{"compound": "rock salt HfN", "method": "DFT-PBEsol", "D(E) averaged from about 0.2 eV below to about 0.2 eV above EF [states/eV per atom]": 0.302}
{"compound": "CoCu₃", "space_group": "Pmm2, orthorhombic", "method": "vdW-DF", "D(E) averaged from about 0.2 eV below to about 0.2 eV above EF [states/eV per atom]": 0.806, "DOS spin polarization near EF [%]": -54.83, "largest local magnetic moment (spin contribution) [μ_B]": 1.399}
{"compound": "WS3", "space_group": "Imma", "system": "-1% biaxial strain in the (010) plane", "method": "DFT-PBE", "D(E) averaged from about 0.2 eV below to about 0.2 eV above EF [states/eV per atom]": 0.513}
{"compound": "TaMo₂B₆", "space_group": "P6/mmm, hexagonal", "system": "shear strain of +4.5% between the [112̄0] and [11̄00] directions", "method": "DFT-PBE", "D(E) averaged from about 0.2 eV below to about 0.2 eV above EF [states/eV per atom]": 0.467}
{"compound": "CoSi", "space_group": "F4̄3m, cubic", "method": "DFT-PBEsol", "D(E) averaged from about 0.2 eV below to about 0.2 eV above EF [states/eV per atom]": 0.492, "structural energy difference relative to the P213 form [meV/atom]": 1120}
{"compound": "In₄O₄SSe", "space_group": "Pmmm, orthorhombic", "system": "+2% (001) biaxial strain, out-of-plane dimension fixed", "method": "DFT-PBE", "remark": "doubtful", "D(E) averaged from about 0.2 eV below to about 0.2 eV above EF [states/eV per atom]": 0.036}
{"compound": "Zn₂FeO₆", "system": "free-standing 2D crystal", "method": "vdW-DF-cx", "D(E) averaged from about 0.2 eV below to about 0.2 eV above EF [states/eV per atom]": 1.197, "DOS spin polarization near EF [%]": 11.75, "largest local magnetic moment (spin contribution) [μ_B]": 2.158}
{"compound": "Sr2TiNbO6", "space_group": "P4/mmm", "method": "WC", "D(E) averaged from about 0.2 eV below to about 0.2 eV above EF [states/eV per atom]": 0.194}
{"compound": "Pt₆TiSi₂", "space_group": "P6̄, hexagonal", "system": "(0001) in-plane biaxial strain of -3%", "method": "DFT-PBE", "D(E) averaged from about 0.2 eV below to about 0.2 eV above EF [states/eV per atom]": 0.233, "strain energy Es [meV/atom]": 15.32, "average of the two in-plane principal stresses (tension taken as positive) [GPa]": -5.512}
{"compound": "Ni₂NH", "space_group": "P4̄m2, tetragonal", "method": "DFT-PBE", "remark": "doubtful", "D(E) averaged from about 0.2 eV below to about 0.2 eV above EF [states/eV per atom]": 0.223}
{"compound": "Nb4CN3", "space_group": "Cmmm", "system": "+1.12% shear strain between [001] and [010]", "method": "AM05", "D(E) averaged from about 0.2 eV below to about 0.2 eV above EF [states/eV per atom]": 0.400}
{"compound": "Co₄NiAl₅", "space_group": "P4/m, tetragonal", "system": "(001) in-plane biaxial strain of -2.4%", "method": "TPSS", "D(E) averaged from about 0.2 eV below to about 0.2 eV above EF [states/eV per atom]": 0.437, "DOS spin polarization near EF [%]": 40.90, "largest local magnetic moment (spin contribution) [μ_B]": 0.353}
{"compound": "hexagonal close-packed Li", "method": "DFT-PBEsol", "D(E) averaged from about 0.2 eV below to about 0.2 eV above EF [states/eV per atom]": 0.492, "average electron speed at the Fermi level [10⁵ m/s]": 7.817}
{"compound": "Au₂Sn", "space_group": "P6₃/mmc, hexagonal", "system": "in the Au₂Ag lattice", "method": "DFT-PBE", "D(E) averaged from about 0.2 eV below to about 0.2 eV above EF [states/eV per atom]": 0.300}
{"compound": "TiNbMoSi₆", "space_group": "P2, monoclinic", "system": "(001) in-plane biaxial strain of +1.5%", "method": "DFT-PBEsol", "D(E) averaged from about 0.2 eV below to about 0.2 eV above EF [states/eV per atom]": 0.338, "strain energy Es [meV/atom]": 8.356, "average of the two in-plane principal stresses (tension taken as positive) [GPa]": 6.514}
{"compound": "WTa₃N₄", "space_group": "P3̄m1, trigonal", "method": "SCAN", "D(E) averaged from about 0.2 eV below to about 0.2 eV above EF [states/eV per atom]": 0.225}